First-principles data

formula, space group, theory, remark, bulk modulus B [GPa], measured
rhombohedral La2PdTe, #166, PET-OMat-S (machine-learned potential), -, 49, -
trigonal ZrHf2S3Se3, #156, rVV10, -, 38, -
tetragonal CdIrZn2, #119, DFT-PBEsol, -, 154, -
Hg3S2Te, P3m1, Stillinger-Weber (force field), -, 56, -
monoclinic Y4InGa3Se2, #6, PET-OMAD-S (machine-learned potential), -, 74, -
rhombohedral KBiSTe, #160, DFT-PBEsol, -, 33, -
CoPd5GeSi2, Amm2, MACE-MPA-0 (machine-learned potential), -, 168, -
tetragonal Nb5Mo3, #123, DFT-HSE06, -, 215, -
GaN, Cmc21, DFT-r2SCAN, -, 194, "GaN (wurtzite, P63mc): bulk modulus 210 GPa (300 K, adiabatic, from the measured elastic constants)"
tetragonal CuAl2AsSe2, #119, PET-OMat-S (machine-learned potential), -, 65, -
Ba4LiZn, P4/mmm, DFT-HSE06, -, 11, -
orthorhombic InGaAl2P4, #38, DFT-PBEsol, -, 80, -
tetragonal CaTe2, #140, DFT-PBEsol, -, 41, -
hexagonal V4SnC2Se, #187, DFT-PBEsol, -, 176, -
triclinic Na2CdSnSeS3, #1, MACE-MPA-0 (machine-learned potential), -, 28, -
tetragonal Cd3Mg2SeTe4, #119, DFT-PBEsol, -, 41, -
RePd2PtO6, Cmmm, DFT-HSE06, doubtful: it relaxed to a cell whose proportions differ from the given one's by over 8%, 210, -
hexagonal Sc3RhAl3Sn2, #189, PET-OMat-S (machine-learned potential), -, 85, -
orthorhombic BaSrNi2Si2, #74, DFT-HSE06, -, 23, -
VSnS2Se2, P-3m1, HSE06+D3(BJ), -, 50, -
tetragonal PtCuAgZn, #99, DFT-PBEsol, -, 162, -
Sc2ZrPt3, Immm, SevenNet-l3i5 (machine-learned potential), -, 146, -
tetragonal Ir2CuAl, #99, DFT-PBEsol, -, 246, -
NaIrS2, P63/mmc, PET-OMAD-S (machine-learned potential), -, 76, -